Calculated properties

With DFT-PBE, we obtain for Y2PBrCl2 in Pmmm (remark: doubtful: it includes the strain energy of another functional's geometry) a ΔH_f of -1.69 eV/atom.